Simulation summary

ZrTi(CN₂)N₂ (space group No. 156) / r2SCAN+rVV10 / ΔEf: -1.2 eV atom⁻¹
Rb₂AgCl (space group No. 63) / r2SCAN / ΔEf: -1.1 eV atom⁻¹
NaLiIn₅ (space group No. 123) / r2SCAN / ΔEf: -0.2 eV atom⁻¹
LuInS₂ (space group No. 166) / optB86b-vdW / ΔEf: -1.5 eV atom⁻¹
KBi(SO₄)₂ (space group No. 147) / r2SCAN / ΔEf: -1.6 eV atom⁻¹
TiPO₃N (space group No. 40) / r2SCAN+D4 / ΔEf: -2.4 eV atom⁻¹
YSnGe (space group No. 63) / r2SCAN / ΔEf: -0.7 eV atom⁻¹
ordered Zr₀.₅Ti₀.₅Tc (space group No. 225) / r2SCAN / ΔEf: -0.4 eV atom⁻¹
Cs₂P₃ (space group No. 69) / r2SCAN+rVV10 / ΔEf: -0.6 eV atom⁻¹
Ba₂YAsO₆ (space group No. 225) / r2SCAN / ΔEf: -2.8 eV atom⁻¹
Li4Br3Cl (space group I-42m) / r2SCAN+rVV10 / ΔEf: -1.8 eV atom⁻¹
Hg₃Ga₂Te₅Br₂ (space group No. 5) / r2SCAN+rVV10 / ΔEf: -0.4 eV atom⁻¹